We ran r2SCAN+rVV10 on an YMgInTe₃(010) slab [#63] (terminated by In over 2 Te) and found that its Δz of surface In (positive away from the slab center) is -0.23 Å.